1. trigonal TaWN2 (P3m1, no. 156), under biaxial strain of +0.8% in the (0001) plane: DFT (PBE) density of states within about 0.2 eV of the Fermi level 0.619 states/eV per atom, energy relative to the unstrained cell 1.289 meV/atom, mean in-plane stress, positive in tension 2.175 GPa
2. TaMoTe4, 2D slab, both in-plane lattice constants changed by +2%: r2SCAN+rVV10 density of states within about 0.2 eV of the Fermi level 0.663 states/eV per atom
3. trigonal RuNiBi2 (P-3m1, no. 164), under biaxial strain of -0.8% in the (0001) plane: DFT (PBE) density of states within about 0.2 eV of the Fermi level 0.693 states/eV per atom, energy relative to the unstrained cell 1.330 meV/atom, mean in-plane stress, positive in tension -1.243 GPa
4. trigonal TaSiC2 (P3m1, no. 156): DFT (PBEsol) density of states within about 0.2 eV of the Fermi level 0.282 states/eV per atom